Calculated properties

Mo1 N2 (P6_3/mmc), +2.4% strain applied along the [1-100] axis by PET-OMat-S (machine-learned potential) -> energy relative to the unstrained cell 8.164 meV/atom, uniaxial stress, positive in tension 12.05 GPa
RbMgCl3 (Pm-3m), -0.5% biaxial strain in the (110) plane by DFT-r2SCAN -> energy relative to the unstrained cell 0.284 meV/atom, mean in-plane stress, positive in tension -0.369 GPa
Ba1 Li2 O4 Ti1 (I-42m), +0.75% strain applied along the [001] axis by DFT-PBEsol -> energy relative to the unstrained cell 0.212 meV/atom, uniaxial stress, positive in tension 0.686 GPa
Ruddlesden-Popper Sr2TiO4, +1.5% shear, axes [100] and [001] by mBEEF -> energy relative to the unstrained cell 0.699 meV/atom, shear stress 1.094 GPa
C1 Si1 (P-6m2), -1% strain applied along the [11-20] axis by vdW-DF3-opt1 -> energy relative to the unstrained cell 2.074 meV/atom, uniaxial stress, positive in tension -4.729 GPa
Al2 As5 B1 Ga2 (R3m), (10-10) plane strained biaxially by +1% by GFN1-xTB (tight binding) -> energy relative to the unstrained cell 1.617 meV/atom, mean in-plane stress, positive in tension 1.240 GPa
Mg2SnSiN4 (I-42m), -1.5% uniaxial strain along [100] by PET-OMat-S+D3(BJ) (machine-learned potential) -> energy relative to the unstrained cell 0.807 meV/atom, uniaxial stress, positive in tension -1.365 GPa
zinc-blende MgSe (F-43m), (001) plane strained biaxially by +2.4% by WC -> energy relative to the unstrained cell 3.902 meV/atom, mean in-plane stress, positive in tension 0.943 GPa